First-principles data

At the rev-vdW-DF2 level, the dissociation of adsorbed N$_{2}$H$_{4}$ into 2 adsorbed NH$_{2}$ on Ru(0001) at a Cp precoverage of 1.9 nm⁻² (1.59 nm² cell) (remark: this method missed its lab check on clean surfaces' barriers) shows an activation barrier from the adsorbed reactant of 0.33 eV and a reverse activation barrier from the separately adsorbed products of 2.20 eV.